Calculated properties

* Na2MoReO6 (space group P21/c, #14): r²SCAN+U magnitude of ms(Mo) with SOC 1.27 μ_B
* Bi2Te2S (space group P21/m, #11): r²SCAN + SOC hole-band spin splitting 0.00 meV, valence-band spin-splitting coefficient α 0.00 eV Å, spin-splitting energy ΔE (CB) 0.00 meV, linear spin-splitting coefficient of the conduction band 0.00 eV Å
* CsLiMnTe2 (space group I-4m2): r²SCAN+rVV10 in-plane (ab) electron effective mass 1.1 m₀, electron effective mass along [001] 4.7 m₀
* TlZnPuS3 (space group Cmcm, #63): r²SCAN+rVV10 magnitude of ms(Pu) with SOC 4.56 μ_B, net spin moment with SOC 4.85 μB per formula unit
* Sr2PdPt3Ge4 (space group P-4m2, #115): r²SCAN (remark: metallic, and in good metals electrons carry most of the heat) bulk-to-shear modulus ratio 3.17, longitudinal sound velocity vL 3.97 km/s, transverse sound velocity 1.87 km/s, Debye-averaged speed of sound 2.10 km/s, characteristic Debye temperature Θ 232 K, κL,min 0.59 W m⁻¹ K⁻¹
* TlNpBr6 (space group R-3, #148): r²SCAN+rVV10 net magnetization 0.2 μB/atom
* V4Ru5Cu (space group P4/mmm, #123): r²SCAN elastic shear modulus 110 GPa, elastic modulus (E) 288 GPa, Poisson's ratio σ 0.31, density 9.70 g/cc, B 253 GPa, universal anisotropic index 0.07
* CsLu2Cu3Se5 (space group Cmcm, #63): r²SCAN shifted to the HSE06 gap zero-frequency electronic refractive index 2.70, high-frequency dielectric constant ε∞ 7.28, refractive index n (λ = 589 nm) 3.00, Δn(λ → ∞) 0.116, double refraction for 589 nm light 0.178, direct absorption onset at α = 1 μm⁻¹ 2.44 eV
* Y3HfCo8 (space group R3m, #160): r²SCAN mean atomic volume 15 Å3/atom
* Cs2Sn2SeS2 (space group C2/m, #12): r²SCAN+rVV10 CBM effective mass 1.50 m₀
* SrPdGe (space group P213, #198): r²SCAN mean Bader effective charge QB of Sr 1.39 e, mean Bader effective charge QB of Pd -1.00 e, mean Bader effective charge QB of Ge -0.39 e
* KAgZrSe3 (space group P21/m, #11): r²SCAN + SOC hole-band spin splitting 0.00 meV, valence-band spin-splitting coefficient α 0.00 eV Å, spin-splitting energy ΔE (CB) 0.00 meV, linear spin-splitting coefficient of the conduction band 0.00 eV Å
* Y3Au3Zn8 (space group C2/m, #12): r²SCAN ρλ along the worst axis 31.3 ×10⁻¹⁶ Ω m²
* Ti10NiSnSb4 (space group I422): r²SCAN mean atomic volume 18 Å3/atom
* La3O3Cl (space group R-3, #148): r²SCAN valence-band separation Ev1 − Ev2 within the VBM spin channel 0.07 eV
* C32H36Al2Cl2CrN2S2 (space group P-1, #2): r²SCAN+rVV10 valence band effective density of states Nv at 300 K 4e+20 per cm³, valence-band separation Ev1 − Ev2 within the VBM spin channel 0.10 eV, absolute energy difference between the majority- and minority-spin VBMs 0.02 eV
* Y3NiIn3Ga2 (space group P-62m): r²SCAN λ_dip (reflectance) 540 nm, reflectivity at the dip 46 %
* La3Ni2Sn2 (space group Immm, #71): r²SCAN 5s-projected electron count per Sn site in the occupied bands 1.3, barycentre of the filled part of the Sn 5s band referenced to the Fermi energy -7.31 eV, 5p-projected electron count per Sn site in the occupied bands 3.0, barycentre of the filled part of the Sn 5p band referenced to the Fermi energy -1.88 eV
* Zr2RhGa2 (space group C2/m, #12): r²SCAN mean Bader effective charge QB of Zr 1.48 e, mean Bader effective charge QB of Rh -1.34 e, mean Bader effective charge QB of Ga -0.81 e
* cobalt chromate (CoCrO4) (space group Pnma, #62): r²SCAN+U bulk-to-shear modulus ratio 1.61, longitudinal sound velocity vL 4.14 km/s, transverse sound velocity 2.42 km/s, Debye-averaged speed of sound 2.68 km/s, characteristic Debye temperature Θ 344 K, κL,min 0.93 W m⁻¹ K⁻¹
* Ba2BiPaO6 (space group Fm-3m): r²SCAN shifted to the HSE06 gap + SOC zero-frequency electronic refractive index 2.11, high-frequency dielectric constant ε∞ 4.46, refractive index n (λ = 589 nm) 2.18, Abbe number Vd 22, direct absorption onset at α = 1 μm⁻¹ 4.02 eV, theoretical E_onset − Eg 0.52 eV
* Y3FeSi3 (space group C2/m, #12): r²SCAN mean Bader effective charge QB of Y 1.54 e, mean Bader effective charge QB of Fe -0.34 e, mean Bader effective charge QB of Si -1.43 e
* Fe3Rh4In (space group P4/mmm, #123): r²SCAN (remark: metallic, and in good metals electrons carry most of the heat) bulk-to-shear modulus ratio 2.84, longitudinal sound velocity vL 5.37 km/s, transverse sound velocity 2.63 km/s, Debye-averaged speed of sound 2.95 km/s, characteristic Debye temperature Θ 363 K, κL,min 1.0 W m⁻¹ K⁻¹
* NaMgSbSe3 (space group P21/m, #11): r²SCAN+rVV10 theoretical Eg (direct) 1.44 eV, theoretical SOC-corrected band gap 1.21 eV